Simulation summary

Q: What does r²SCAN give for SrHfWO6 (space group P-31c, trigonal) (temperature: 300 K)?
A: The phonon frequency below which 50% of the heat is carried is 49 1/cm and the phonon frequency below which 90% of the heat is carried is 145 1/cm.

Q: What does r2SCAN+U give for spinel CdCr2O4 (space group Fd-3m, cubic) (temperature: 600 K)?
A: The phonon frequency below which 50% of the heat is carried is 80 1/cm and the phonon frequency below which 90% of the heat is carried is 283 1/cm.